Computed values

r2SCAN meta-GGA gives monoclinic PbYAgS₃ (C2/m) an average volume of silver atoms by Bader partitioning of 20.1 Å³, an average volume of lead atoms by Bader partitioning of 24.1 Å³, an average volume of yttrium atoms by Bader partitioning of 14.4 Å³ and an average volume of sulfur atoms by Bader partitioning of 26.8 Å³.

r2SCAN+rVV10 predicts that Ca(BC4N4)2·3H2O (P-1) has a Bader partial charge averaged over Ca sites of 1.68 e, a Bader partial charge averaged over B sites of 2.13 e, a Bader partial charge averaged over C sites of 0.59 e, a Bader partial charge averaged over O sites of -1.25 e, a Bader partial charge averaged over N sites of -1.34 e and a Bader partial charge averaged over H sites of 0.62 e.

r2SCAN meta-GGA predicts that tetragonal CaRuRhB₂ (I4̄m2) has a spectral position of the reflectivity minimum of 450 nm and a reflectance at the dip of 29 %.

r2SCAN+SOC predicts that monoclinic SrAlB₃O₆F₂ (P2₁/c) has a VB spin splitting of 0.00 meV, a k-linear spin-splitting coefficient of the valence band of 0.00 eV Å, a spin-orbit-induced spin splitting in the conduction band of 0.00 meV and a CB spin-splitting coefficient α of 0.00 eV Å.

r2SCAN+rVV10 gives CsPtHCl6 (P1) a hole eff. mass (10° from [110]) of 1.6 m0 and an effective hole mass along a direction tilted 12° from the normal to the a–b plane of 3.7 m0.

r2SCAN+rVV10 gives rhombohedral Rb₄La₃PuSe₈ (R3̄m) a μ_Pu of 4.85 μ_B.

r2SCAN meta-GGA gives hexagonal LiMg₄Os₂H₁₃ (P6₃/mmc) an elastic shear modulus of 47.7 GPa, a Young's modulus of 116 GPa, a lateral contraction ratio ν of 0.22, a density of 4.71 g/cm3, a bulk modulus B of 68.4 GPa and a universal anisotropy index A^U of 0.06.

r2SCAN+rVV10 predicts that monoclinic Ni₂CoTe₃ (P2₁/m) has a DOS at E_F of 0.50 per eV per atom.